Q: What does PBE give for ordered Sc$_{0.5}$Al$_{0.5}$N in P$\bar{4}$m2?
A: The static dielectric constant is 11.3.

Q: What does PW91 give for Ca1 H6 Os1 Sr1 in F$\bar{4}$3m?
A: The static dielectric constant is 11.8.

Task: estimate the PBEsol result for ordered Al$_{0.5}$Ga$_{1.5}$O$_3$ in Pm.
Answer: static dielectric constant 23.8

Task: estimate the PBEsol result for NaLi3I4 in Pm-3m.
Answer: static dielectric constant 17.8

Q: What does PBEsol give for Al4 As2 P1 Sb1 in I$\bar{4}$ (remark: doubtful)?
A: The static dielectric constant is 12.0.

Task: estimate the PBEsol result for Cu3 In2 O6 Sc1 in C2/m (remark: doubtful).
Answer: static dielectric constant 10.6

Q: What does PBE give for Ge1 Hf1 O4 in F222?
A: The static dielectric constant is 13.5.

Q: What does PBE give for Al2 B1 In3 N6 in P31m (remark: doubtful)?
A: The static dielectric constant is 13.9.

Task: estimate the PBEsol result for N2 O1 Si1 Ti1 in Cc.
Answer: static dielectric constant 9.0

Q: What does PBE+D3(BJ) give for Hf1 S3 in P2$_1$/m (remark: doubtful)?
A: The static dielectric constant is 10.9.

Experiment gives AlN (hexagonal, P63mc) a static permittivity of 8.5.
Q: What does PBEsol give for B1 AlN?
A: The static dielectric constant is 18.1.

Task: estimate the PBEsol result for Cd1 S3 Zn2 in Cmc2$_1$.
Answer: static dielectric constant 9.2

Q: What does PBEsol give for ordered AlP$_{0.5}$As$_{0.5}$ in Pmn2$_1$ (remark: doubtful)?
A: The static dielectric constant is 11.0.

Task: estimate the PBEsol result for MgInAlO4 in R3m.
Answer: static dielectric constant 8.9

Q: What does PBEsol give for ordered MgS$_{0.5}$Te$_{0.5}$ in Pmn2$_1$?
A: The static dielectric constant is 8.1.

As measured, SiO2 (P3221) has a static permittivity of 4.34 (quartz, single crystal, 290 to 295 K, at 30 MHz).
Task: estimate the PBEsol result for quartz (SiO$_2$) in P3$_2$21.
Answer: static dielectric constant 4.6